(11-20) ordered Ga0.5Al0.5N surface (space group R3m), 9.4 Å thick layer; DFT (PBE) (remark: doubtful: it includes the strain energy of another functional's geometry); γ_surf 2.1 J/m^2
(11-20) ordered GaP0.2As0.8 surface (space group R3m), 8.1 Å thick layer; PET-OMat-S (machine-learned potential); γ_surf 0.6 J/m^2